## CsCuCdS₂ in No. 119
DFT (r2SCAN) results
D_calc: 4.98 g cm⁻³
E_compound − E_competing phases: 65 meV per atom
cohesive energy E_c: 3.13 eV per atom